Computed values

CuAlSeS (I2₁2₁2₁) by AFQMC on cohesion (against r2SCAN) => change in cohesive energy on going from DFT to auxiliary-field QMC 0.03 eV atom⁻¹
HgWO₄ (C2/c) by AFQMC on cohesion (against r2SCAN) => change in cohesive energy on going from DFT to auxiliary-field QMC 0.05 eV atom⁻¹
BaMg₂(PO₄)₂ (R-3) by AFQMC on cohesion (against r2SCAN) => change in cohesive energy on going from DFT to auxiliary-field QMC -0.04 eV atom⁻¹
SrSn₃S₄ (Pm) by AFQMC on cohesion (against r2SCAN) => change in cohesive energy on going from DFT to auxiliary-field QMC 0.11 eV atom⁻¹